Simulation summary

Crystal  Space group  Case  Theory  Elastic strain energy [meV atom⁻¹]  Average in-plane stress (σ_xx + σ_yy)/2 (tensile > 0) [GPa]
SrH4O3  Pmc21  +1.6% biaxial strain in the (100) plane  PBE+D3(BJ)  0.779  1.236